1. reaction MoO2(acac)2* → MoO2(CH3C(O)CHC(CH2)O)(acac)* + H* on Mo(321) precovered with 5.4 Al per nm², 1.67 nm² cell, acac: acetylacetonate: r²SCAN+rVV10//rev-vdW-DF2 (remark: the same calculation in rev-vdW-DF2 missed its lab check on clean surfaces' barriers; the clean surface was searched harder than the layer) energy of the transition state less that on the clean surface, both relative to the gas 0.87 eV
2. reaction RuCp2* → Ru(cyclo[CCHCHCHCH])(Cp)* + H* on Ru(10-15) precovered with 1.8 (Cp) per nm², simulation cell of 1.69 nm² in the surface plane: RPBE//rev-vdW-DF2 (remark: it binds differently on the clean surface) energy of the transition state less that on the clean surface, both relative to the gas 1.77 eV